The (10-1) surface plane of Sr₃Si₄P₆ [P2₁/m, monoclinic] (outermost layer SrSi, subsurface 2 P) was studied in DFT-r2SCAN, where its ESS − EV (filled surface states) equals 0.12 eV and its isotropic part of the surface stress tensor (positive for tension) equals 0.3 N/m. Within DFT-r2SCAN, the (110) surface plane of γ-trigermanium tetranitride [Fd-3m, cubic] (outermost layer a half layer of N, subsurface a half layer of Ge, a half layer of N and Ge₂N₂) is found to have an ESS − EV (filled surface states) of 1.03 eV, an E_CBM − ESS (lowest unoccupied surface state) of 0.96 eV and an isotropic part of the surface stress tensor (positive for tension) of -0.5 N/m. The (010) surface plane of TiGeO₄ [Cmmm, orthorhombic] (outermost layer O, subsurface TiGeO₂) was studied in DFT-r2SCAN, where its ESS − EV (filled surface states) equals 0.19 eV and its isotropic part of the surface stress tensor (positive for tension) equals 1.2 N/m. The (110) surface plane of NaMoSbO₅ [P2₁/c, monoclinic] (outermost layer Na, subsurface O) was studied in DFT-r2SCAN, where its ESS − EV (filled surface states) equals 0.29 eV and its isotropic part of the surface stress tensor (positive for tension) equals 0.0 N/m. Within r²SCAN+rVV10, the (100) surface of α-Hg3S2Cl2 [I213] (ending in half a plane of Cl over half a plane of Hg, half a plane of Cl and Hg) is found to have an ESS − EV (filled surface states) of 0.61 eV and an isotropic part of the surface stress tensor (positive for tension) of -0.1 N/m. The (01-1) surface plane of triclinic gadolinium disilicate (outermost layer O, subsurface O and GdO) was studied in DFT-r2SCAN, where its ESS − EV (filled surface states) equals 0.38 eV, its E_CBM − ESS (lowest unoccupied surface state) equals 0.45 eV and its isotropic part of the surface stress tensor (positive for tension) equals 1.0 N/m. The (31-1) surface plane of Zn₂MnPd₂O₈ [C2/m, monoclinic] (outermost layer O, subsurface O and PdO) was studied in DFT-r2SCAN, where its ESS − EV (filled surface states) equals 0.38 eV, its E_CBM − ESS (lowest unoccupied surface state) equals 0.33 eV and its isotropic part of the surface stress tensor (positive for tension) equals 1.0 N/m. Within r²SCAN+rVV10, the (010) surface of Sr4Te3S [P2/c] (ending in 2 Te over 2 Sr) is found to have an ESS − EV (filled surface states) of 0.50 eV and an isotropic part of the surface stress tensor (positive for tension) of 0.6 N/m. The (001) surface of Cs2SrV4O12 [P4/mmm] (ending in half a plane of Cs2Sr over 4 O) was studied in DFT-r2SCAN, where its ESS − EV (filled surface states) equals 0.56 eV and its isotropic part of the surface stress tensor (positive for tension) equals -1.2 N/m. The (111) surface plane of double perovskite Cs₂NaBiF₆ (outermost layer a half layer of Na, subsurface CsF₃) was studied in DFT-r2SCAN, where its ESS − EV (filled surface states) equals 0.12 eV and its isotropic part of the surface stress tensor (positive for tension) equals -0.3 N/m. Within r²SCAN+rVV10, the (010) surface plane of Ba₃Bi₂Se₆ [C2/m, monoclinic] (outermost layer Ba₃Bi₂Se₆, subsurface Ba₃Bi₂Se₆) is found to have an ESS − EV (filled surface states) of 0.31 eV and an isotropic part of the surface stress tensor (positive for tension) of 0.3 N/m. Within DFT-r2SCAN, the (101) surface plane of Sr₇GeN₆ [Pbcn, orthorhombic] (outermost layer Sr, subsurface Sr and SrN) is found to have an ESS − EV (filled surface states) of 0.15 eV, an E_CBM − ESS (lowest unoccupied surface state) of 0.78 eV and an isotropic part of the surface stress tensor (positive for tension) of 1.1 N/m.